According to r2SCAN+rVV10, perovskite BaZrO3 with 1 Ba for Zr and 1 O vacancy in 8 formula units (lowest arrangement found, stress-free, space group P1, pseudocubic axes a ≤ b ≤ c) (remark: not checked against measurements; includes local shifts around the defects) has an avg. Zr polar shift ∥ a of 0.108 angstrom, an average b-axis polar displacement of zirconium atoms of 0.020 angstrom and an average Zr polar off-centering along c of 0.006 angstrom. At the r2SCAN+rVV10 level, perovskite-phase BaZrO₃ with 1 indium substituted for zirconium and 1 hydrogen interstitial for every 8 formula units (unstressed, most stable arrangement identified, Pm space group, pseudo-cubic notation with a ≤ b ≤ c) (remark: not checked against measurements; includes local shifts around the defects) shows an avg. Zr polar shift ∥ a of 0.005 angstrom, an average b-axis polar displacement of zirconium atoms of 0.023 angstrom, an average Zr polar off-centering along c of 0.000 angstrom and a polarization P from ionic displacements and formal charges of 1.4 μC/cm2. At the r2SCAN+rVV10 level, perovskite-phase BaZrO₃ with 1 scandium substituted for zirconium and 1 hydrogen interstitial for every 8 formula units (unstressed, most stable arrangement identified, Pm space group, pseudo-cubic notation with a ≤ b ≤ c) (remark: not checked against measurements; includes local shifts around the defects) shows an avg. Zr polar shift ∥ a of 0.001 angstrom, an average b-axis polar displacement of zirconium atoms of 0.021 angstrom, an average Zr polar off-centering along c of 0.000 angstrom and a polarization P from ionic displacements and formal charges of 0.7 μC/cm2.